First-principles data

We ran PBEsol+DMFT on the (100) surface of CoPdSi (space group P4/nmm, No. 129) (7.0 Å thick film) and found that its calculated band gap is 0.00 eV.

When a neutral missing Zn atom (next to 10 Zn) in AuSrZn11 (space group P-1, No. 2) (pure-element reservoirs, 26-atom supercell) is calculated with DFT (r2SCAN), the formation energy is 0.76 eV.

We ran DFT (PBEsol) on Fe13Co3 (space group P4/mmm) and found that its density of states within about 0.4 eV of the Fermi level is 0.800 states/eV per atom, its spin polarisation near the Fermi level is 16.21 % and its largest spin moment on one atom is 2.496 μB.

We ran DFT (PBEsol) on the (100) surface of Sr2IrNiO6 (space group I4/m) (8.2 Å film) and found that its work function is 5.07 eV.